Formula & Space group & System & Functional & Density of states within about 0.2 eV of the Fermi energy [states/eV per atom] \\
\hline
ZrPtGe & Pnma, orthorhombic & (001) slab, film thickness 7.7 Å & r2SCAN & 0.601 \\